Simulation summary

HSE06 on r²SCAN geometries run on amorphous indium gallium oxide with an atomic In:Ga ratio of 3:1, In atom (bonded to 5 O; 3.42 Å from the defect) at an O vacancy holding one H (charge -1; as H on metal; the missing O was bonded to 4 In; nearest metals In at 2.0 Å, In at 2.3 Å, In at 2.3 Å, In at 2.3 Å and In at 3.6 Å) (remark: such values missed their lab check, which had only other elements; a learned potential made the glass; it may ionize in a larger cell; metals trap two of the electrons, and in HSE06 such forms are almost never as stable as charge +1) finished: quadrupole coupling constant C_Q of ¹¹⁵In = 315 MHz
PBE0-D3(BJ)/SMD//B3LYP-D4 run on H2O2/F⁻ oxidation of the Si-Si bond in the silicon cluster model Si(SiH3)3-SiH3, in water, +3 explicit H2O, [etchant] = 1 mol/L, preassociated, alternative to the lowest path, stepwise oxidation (remark: this method missed its lab check) finished: effective activation Gibbs energy at 25 °C (maximum rise above the lowest preceding minimum, reactants included) = 89.9 kJ mol⁻¹
BEEF-vdW on rev-vdW-DF2 geometries run on bare Cu(110), ordered monolayer of the phosphonic acid C12H27O3P (R-PO(OH)2 → RPO3H* + ½ H2, R = dodecyl), 3.19 molecules per nm², 2 per cell (remark: not checked against measurements) finished: WF of the uncoated surface = 4.66 eV
rev-vdW-DF2 run on SiH3Cl adsorbed on Si-terminated Mo3Si(110) precovered with 3.7 PF3 per nm², 1.35 nm² cell (remark: this method missed its lab check on clean surfaces; the layer rearranges into a higher form than its reference, and a lower one may exist) finished: binding energy to the surface (negative if bound) = -0.90 eV, coverage-induced change in adsorption energy from the clean surface (positive if weaker) = 0.68 eV
ωB97M-V/SMD//B3LYP-D4 run on Si-Ge bond breaking by HF(aq) plus H3O⁺(aq) in SiGe modeled as a Si(OH)3-GeH3 cluster, 3 additional explicit water molecules, 1 M preassociated etchant, associative pathway (remark: this method missed its lab check) finished: electronic energy of the exit-channel complex relative to the separated-reactant asymptote = -163.9 kJ mol⁻¹
PBEsol on r²SCAN geometries run on ditungsten nitride in I41/amd, Cr atom occupying a W lattice site finished: atomic magnetic moment of chromium = 1.60 μ_B
B2GP-PLYP-D3(BJ)//ωB97X-D3(BJ) run on the gas-phase ion-pair formation e⁻ + Co(C2Me2)(CO)2(NO) → Co(C2Me2)(CO)(NO)⁻ + CO⁺ + e⁻, C2Me2: 2-butyne (remark: not checked against measurements; the double hybrid and the other functionals disagree) finished: 0 K thermochemical limit for the reaction = 15.04 eV
rev-vdW-DF2 run on TS for N penetration into the Ni/Si-terminated NiSi(010) surface, axes b < a < c, the most weakly bound atom of an adsorbed layer of 5.2 N atoms/nm² (3 per cell), with the others left on the surface, between its most stable site up to 2.15 Å deep and that 2.15 to 4.3 Å deep finished: vertical position of N above the clean surface's outermost atoms = -2.67 angstrom, shortest d(N–Si) = 1.77 angstrom, shortest d(N–Ni) = 1.89 angstrom, nearest-neighbor N–N distance between this atom and the rest of the layer = 4.19 angstrom, net charge on nitrogen (Bader partitioning) = -1.90 e
DD-PBE0 on HSE06 geometries run on wurtzite GaN in P63mc, Be on Ga's site, charge 0, spin 1/2, about C3v symmetry, nucleus: Ga with 4 N at 1.95 Å, 2.98 Å from the atom with the most spin finished: ⁶⁹Ga quadrupolar coupling constant CQ = 1.25 MHz, net spin within the atom's Voronoi cell = -0.003 electrons
ωB97M-V//r²SCAN+rVV10 run on MoCl5 adsorbed on hydroxylated m-HfO2(001), 7.6 bridging OH nm⁻², adsorbed without dissociation, 0.95/nm² (remark: not checked against measurements; at best metastable, as a reacted form is lower in r2SCAN+rVV10) finished: ΔE_ads (negative means binding) = -2.38 eV
r²SCAN+rVV10 run on zinc blende GaN with Mg on 25% of the cation sites and W on 8.33% of the cation sites, stress-free, one quasi-random Ga32Mg12W4N48 cell (remark: not checked against measurements) finished: energy relative to the wurtzite phase = -22.0 meV per formula unit
HSE06 + one-dimensional multiphonon theory run on alpha-quartz silicon dioxide, Hf-F pair (Hf_Si–F_O), M_tot = 1 μ_B at q = 0, M_tot = 0 μ_B at q = -1, metastable state at q = 0 (remark: one charge is never the lowest (negative U); it has rearranged away from the named sites; one vibration describes it poorly; other routes probably dominate; depends on where the coupling is taken; such values missed their lab check badly, and real capture can be far faster) finished: direct non-radiative multiphonon capture cross-section for holes at room temperature, defect initially in charge state -1 = 1.8e-23 cm², direct non-radiative multiphonon capture cross-section for holes at 150 K, defect initially in charge state -1 = 8.8e-24 cm², direct non-radiative multiphonon capture cross-section for holes at 450 K, defect initially in charge state -1 = 5.7e-23 cm², hole capture coefficient Cp at room temperature by direct multiphonon capture, initial charge state -1 = 1e-16 cm³/s, thermal activation energy of σp near 300 K, hole capture by the defect in charge state -1 = 0.05 eV